Computed values

[GFN1-xTB (tight binding)] ordered Si0.5Ge0.5 in P6_3/mmc: volume per atom = 18.6 A^3/atom
[r²SCAN] ordered Ba0.5Ca1.5SnBi in Fmmm: volume per atom = 31.8 A^3/atom